DFT results

1. CsK2Br3 (P-3m1): GGA-PBEsol C13 11.48 GPa, C33 20.61 GPa, C44 11.38 GPa, Poisson's ratio ν_H in the Hill approximation 0.285, polycrystalline P-wave velocity 2.709 km s⁻¹, speed of sound (shear waves, polycrystal) 1.486 km s⁻¹
2. RbKCaSnO4 (P2/m), -3% biaxial strain in the (001) plane: r2SCAN+rVV10+SOC cell volume per atom 14.5 Å^3/atom
3. černýite (CdCu2S4Sn), +3.6% uniaxial strain along [100], other dimensions held: GGA-PBEsol computed electronic band gap 0.00 eV; vs measured: unstrained CdCu2S4Sn (tetragonal, I-42m): band gap 1.4 eV
4. Ge4LaSr (I-4m2, tetragonal): GGA-PBEsol formation energy per atom -0.62 eV/atom
5. NaSbSr (F-43m, cubic): PBEsol+D3 cell volume per atom 35.3 Å^3/atom
6. Al2CaPtZn (I4mm, tetragonal): r2SCAN+D3(BJ)-ATM cell volume per atom 18.8 Å^3/atom
7. AsCu2SiSr (I4mm, tetragonal): r²SCAN density 5.905 g/cm3, mean nearest-neighbor separation 2.569 Å, a 4.187 Å, lattice parameter c 10.19 Å, ⟨d_NN⟩ (Cu site, 4-fold coordination) 2.468 Å
8. Al6MnReRh4 (I4/mmm, tetragonal): HSE density of states N(E) averaged over approximately E_F ± 0.4 eV 0.203 states/eV per atom, electron spin polarization in an energy window around E_F -5.88 %, highest zone-center phonon frequency of the computed cell 409.2 cm⁻¹, largest local magnetic moment (spin contribution) 3.796 Bohr magnetons, mixing enthalpy with respect to P4/mmm MnRh2Al3 and P4/mmm ReRh2Al3 -59.93 meV atom⁻¹
9. ordered K2Se0.5Te0.5 (P4/mmm, tetragonal): GGA-PBEsol electron effective mass 0.31 m0
10. AgF6Ta (R-3m, rhombohedral): r²SCAN electron effective mass 0.71 m0
11. ilmenite NiO3Ti (R-3, rhombohedral), -0.5% uniaxial strain along [0001]: SevenNet-l3i5 (machine-learned potential) (remark: not the ground state) E(ε) − E(0) 0.143 meV atom⁻¹, stress along the uniaxial loading direction (positive for tension) -0.889 GPa
12. Br2Cl4CsHfRb (I-4m2, tetragonal): LDA formation energy per atom -2.13 eV/atom